Simulation summary

Ag2VNbO6 (space group Fm-3m) / MACE-MPA-0 (machine-learned potential) / volume 12.2 Å³ per atom
SrMgCl4 (space group R-3m) / PET-MAD-S 1.6 (machine-learned potential) / volume 24.8 Å³ per atom